Computed values

According to SevenNet-0 (machine-learned potential), Mo$_{7}$Ti (space group P2/m) has a V/N of 16 A^3/atom.

At the GGA-PBEsol level, WMo2N3 (space group P-3m1) (+2% biaxial strain in the (0001) plane) shows a V/N of 10 A^3/atom.